With DFT-r2SCAN, we obtain for ZrNbGe2 (No. 187) (5 GPa) a reflectance at 589 nm of 43.19 %, a real refractive index (589 nm) of 3.188, an imaginary refractive index (589 nm) of 2.215, a real refractive index (193 nm) of 1.946 and an imaginary refractive index (193 nm) of 1.972.
Calculations on ThCuPO (P4/nmm) with WC yield a reflectance at 589 nm of 45.18 %, a real refractive index (589 nm) of 4.502, an imaginary refractive index (589 nm) of 1.606, a real refractive index (193 nm) of 2.146 and an imaginary refractive index (193 nm) of 2.201.
With TASK, we obtain for Ti6Al2O (No. 164) (6 GPa) a reflectance at 589 nm of 53.74 %, a real refractive index (589 nm) of 3.255, an imaginary refractive index (589 nm) of 3.169, a real refractive index (193 nm) of 1.420 and an imaginary refractive index (193 nm) of 1.951.
Calculations on Rb2TeO2F4 (No. 87) (uniaxial strain ∥ [100]: -2.25%) with DFT-HSE06 yield a reflectance at 589 nm of 3.537 %, a real refractive index (589 nm) of 1.463, an imaginary refractive index (589 nm) of 0.000 and a real refractive index (193 nm) of 1.649.
Calculations on Ba4PbSeI2 (No. 10) with DFT-PBEsol yield a reflectance at 589 nm of 23.14 %, a real refractive index (589 nm) of 2.377, an imaginary refractive index (589 nm) of 0.983, a real refractive index (193 nm) of 1.549 and an imaginary refractive index (193 nm) of 1.530.
Calculations on scheelite LuVO4 with HSE06+BSE yield a reflectance at 589 nm of 15.65 % and a real refractive index (589 nm) of 2.309.
With DFT-PBEsol, we obtain for MgIn2Te4 (No. 97) (4 GPa) a reflectance at 589 nm of 52.00 %, a real refractive index (589 nm) of 4.678, an imaginary refractive index (589 nm) of 2.597, a real refractive index (193 nm) of 1.188 and an imaginary refractive index (193 nm) of 2.359.
Calculations on SrNiHgGa2 (No. 123) with DFT-r2SCAN yield a reflectance at 589 nm of 58.48 %, a real refractive index (589 nm) of 2.555, an imaginary refractive index (589 nm) of 3.461, a real refractive index (193 nm) of 0.954 and an imaginary refractive index (193 nm) of 1.724.
With DFT-r2SCAN, we obtain for YFeGa (P4/nmm) (+2% biaxial strain in the (110) plane, other dimensions held) a reflectance at 589 nm of 46.27 %, a real refractive index (589 nm) of 2.599, an imaginary refractive index (589 nm) of 2.529, a real refractive index (193 nm) of 1.494 and an imaginary refractive index (193 nm) of 1.856.
With DSH, we obtain for HfZrSi2O8 (No. 111) (lattice fixed to that of HfZrTi2O8) a reflectance at 589 nm of 12.55 %, a real refractive index (589 nm) of 2.097, an imaginary refractive index (589 nm) of 0.000, a real refractive index (193 nm) of 2.383 and an imaginary refractive index (193 nm) of 0.196.
Calculations on Ta5Nb3Mn4In4 (No. 107) with DFT-r2SCAN yield a reflectance at 589 nm of 57.99 %, a real refractive index (589 nm) of 4.389, an imaginary refractive index (589 nm) of 3.571, a real refractive index (193 nm) of 1.325 and an imaginary refractive index (193 nm) of 2.808.
With DFT-r2SCAN, we obtain for Zr4Ru (No. 166) a reflectance at 589 nm of 55.24 %, a real refractive index (589 nm) of 3.788, a real refractive index (193 nm) of 0.945 and an imaginary refractive index (193 nm) of 2.400.
Calculations on WC (No. 194) with BEEF-vdW yield a reflectance at 589 nm of 56.90 %, a real refractive index (589 nm) of 3.946, an imaginary refractive index (589 nm) of 3.487, a real refractive index (193 nm) of 2.073 and an imaginary refractive index (193 nm) of 1.959.
With DFT-r2SCAN, we obtain for PtNi3Ge2 (P4mm) a reflectance at 589 nm of 53.06 %, a real refractive index (589 nm) of 3.180, an imaginary refractive index (589 nm) of 3.102, a real refractive index (193 nm) of 1.603 and an imaginary refractive index (193 nm) of 1.958.
Calculations on Sc2TiC2 (C2/m) (on the lattice of Sc2MnC2) with DFT-r2SCAN yield a reflectance at 589 nm of 38.38 %, a real refractive index (589 nm) of 2.747, an imaginary refractive index (589 nm) of 1.947, a real refractive index (193 nm) of 1.814 and an imaginary refractive index (193 nm) of 1.783.
With optPBE-vdW, we obtain for Hf2S3 (No. 12) a reflectance at 589 nm of 31.45 %, a real refractive index (589 nm) of 1.498, an imaginary refractive index (589 nm) of 1.582, a real refractive index (193 nm) of 2.394 and an imaginary refractive index (193 nm) of 1.841.
Calculations on ZnSiO3 (No. 62) (lattice fixed to that of ZnGeO3) with HSE06+BSE yield a reflectance at 589 nm of 11.19 % and a real refractive index (589 nm) of 2.005. Measurements on unstrained ZnSiO3 (amorphous) find a refractive index of 1.65 (at 589 nm).
Calculations on TlAlPAs (I41md) with DFT-PBEsol yield a reflectance at 589 nm of 58.26 %, a real refractive index (589 nm) of 3.620, an imaginary refractive index (589 nm) of 3.653, a real refractive index (193 nm) of 1.006 and an imaginary refractive index (193 nm) of 2.521.
With DFT-PBEsol, we obtain for L12 TiPt3 (uniaxial strain ∥ [110]: -2%) a reflectance at 589 nm of 58.96 %, a real refractive index (589 nm) of 5.008, an imaginary refractive index (589 nm) of 3.566, a real refractive index (193 nm) of 1.225 and an imaginary refractive index (193 nm) of 1.781.
Calculations on Pb2CdSnSe4 (No. 65) with rMS-RPBEl yield a reflectance at 589 nm of 50.83 %, a real refractive index (589 nm) of 4.977, an imaginary refractive index (589 nm) of 2.182, a real refractive index (193 nm) of 1.057 and an imaginary refractive index (193 nm) of 1.464.
With DFT (LDA), we obtain for Ag2HgSnS2Se2 (No. 42) a reflectance at 589 nm of 27.40 %, a real refractive index (589 nm) of 2.796, a real refractive index (193 nm) of 1.953 and an imaginary refractive index (193 nm) of 1.816.
Calculations on Ni2AgSn (No. 38) with SOGGA yield a reflectance at 589 nm of 48.13 %, a real refractive index (589 nm) of 2.387, an imaginary refractive index (589 nm) of 2.634, a real refractive index (193 nm) of 1.441 and an imaginary refractive index (193 nm) of 2.074.
With DFT-r2SCAN, we obtain for ZnIn2SnSb4 (Pmm2) a reflectance at 589 nm of 39.38 %, a real refractive index (589 nm) of 3.737, an imaginary refractive index (589 nm) of 1.489, a real refractive index (193 nm) of 0.797 and an imaginary refractive index (193 nm) of 2.106.
Calculations on Hg3S2Se (No. 186) (2 GPa) with SCAN yield a reflectance at 589 nm of 26.65 %, a real refractive index (589 nm) of 2.983, an imaginary refractive index (589 nm) of 0.635, a real refractive index (193 nm) of 2.829 and an imaginary refractive index (193 nm) of 1.506.
With DFT-PBEsol, we obtain for TiAl3-type Pd3In (No. 139) (under +1.2% shear between [100] and [001]) a reflectance at 589 nm of 62.94 %, a real refractive index (589 nm) of 2.427, an imaginary refractive index (589 nm) of 3.802, a real refractive index (193 nm) of 1.453 and an imaginary refractive index (193 nm) of 1.419.
With rev-vdW-DF2, we obtain for VSn2TaTe7Se (Pm) (at 8 GPa) a reflectance at 589 nm of 52.70 %, a real refractive index (589 nm) of 3.324, an imaginary refractive index (589 nm) of 3.068, a real refractive index (193 nm) of 1.207 and an imaginary refractive index (193 nm) of 2.268.
With DFT-PBEsol, we obtain for Ba3In2O6 (No. 139) (under biaxial strain of -1.6% in the (001) plane) (remark: doubtful) a reflectance at 589 nm of 13.31 %.
Calculations on HfZr2Pt4As4 (Pm) with TPSS yield a reflectance at 589 nm of 50.75 %, a real refractive index (589 nm) of 4.093, an imaginary refractive index (589 nm) of 2.703, a real refractive index (193 nm) of 2.084 and an imaginary refractive index (193 nm) of 2.175.
With DFT-r2SCAN, we obtain for WMn2Ge (No. 123) (+2.25% biaxial strain in (001), no Poisson relaxation) a reflectance at 589 nm of 64.03 %, a real refractive index (589 nm) of 4.264, an imaginary refractive index (589 nm) of 4.440, a real refractive index (193 nm) of 1.503 and an imaginary refractive index (193 nm) of 2.824.
With DFT-PBEsol, we obtain for Ta2Zn (No. 69) (+2% strain along [010], no Poisson relaxation) a reflectance at 589 nm of 54.05 %, a real refractive index (589 nm) of 3.111, an imaginary refractive index (589 nm) of 3.190, a real refractive index (193 nm) of 1.463 and an imaginary refractive index (193 nm) of 2.552.
Calculations on TaNi6Cd (P4/mmm) (-3% biaxial strain in the (001) plane) with DFT-r2SCAN yield a reflectance at 589 nm of 65.24 %, a real refractive index (589 nm) of 2.649, an imaginary refractive index (589 nm) of 4.144, a real refractive index (193 nm) of 1.197 and an imaginary refractive index (193 nm) of 2.033.
Calculations on TaAs2 (C2/m) with DFT-r2SCAN yield a reflectance at 589 nm of 47.08 %, a real refractive index (589 nm) of 4.681, an imaginary refractive index (589 nm) of 1.763, a real refractive index (193 nm) of 1.794 and an imaginary refractive index (193 nm) of 2.833.